Simulation summary

the gas-phase reaction AlMe2(dmp) → AlMe2 + dmp (dmp: 3-dimethylaminopropyl) was studied in PBE0-D3(BJ), where its Al-C bond length to the leaving ligand in the reactant equals 2.002 Å, its Al-N bond length to the leaving ligand in the reactant equals 2.091 Å, its sum of Wiberg-Mayer bond orders to the leaving ligand equals 1.12, its q_Bader(LG), reactant (LG = leaving group) equals -0.77 e and its bond snapping energy (electronic, unrelaxed fragments) equals 481 kJ/mol. the gas-phase reaction Al(CH2SiMe3)Cl2 → AlCl2 + CH2SiMe3 was studied in PBE0-D3(BJ), where its Al-C bond length to the leaving ligand in the reactant equals 1.915 Å, its sum of Wiberg-Mayer bond orders to the leaving ligand equals 0.84, its relaxed force constant (1/compliance constant) of the scissile bond equals 250 N/m, its q_Bader(LG), reactant (LG = leaving group) equals -0.70 e and its bond snapping energy (electronic, unrelaxed fragments) equals 393 kJ/mol.